At the r2SCAN level, rocksalt HfN shows a formation energy of -1.88 eV/atom. As measured, it has a formation enthalpy of -88.2 kcal/mol (B1, 298 K). At the r2SCAN level, LiNi2Cu3 (R-3m) shows a formation energy of 0.01 eV/atom.